We ran DFT (r2SCAN) on Ti5BSb3 (space group P63/mcm) and found that its computed band gap is 0.00 eV.
We ran DFT (r2SCAN) on the Na-Ba-Cd-Sn compound Na2BaCd2Sn2 (space group R-3m) and found that its interband ε2 averaged over 800–2500 nm is 12.
When Cu2CdGeTe3Se (space group Cm) is calculated with r2SCAN+rVV10, the K/μ is 2.50, the longitudinal speed of sound is 3.82 km s⁻¹, the vt is 1.95 km s⁻¹, the mean sound speed is 2.19 km s⁻¹, the θD is 218 K and the minimum lattice thermal conductivity κ_min is 0.48 W/(m K).
We ran DFT (r2SCAN) on V8Al4C3N (space group P-3m1) and found that its V 3d partial density of states at the Fermi level per eV per V atom is 1.06, its Al 3p partial density of states at the Fermi level per eV per Al atom is 0.089, its C 2p partial density of states at the Fermi level per eV per C atom is 0.043 and its N 2p partial density of states at the Fermi level per eV per N atom is 0.059.